DFT results

With DFT-LDA, we obtain for NbSnPtSe6 (R3, rhombohedral) a density of electronic states g(E) within roughly 0.2 eV on either side of the Fermi level of 0.418 states/eV per atom.
Calculations on Ag2AsOF5 (Imm2) with HSE yield a ΔHf of -1.60 eV/atom.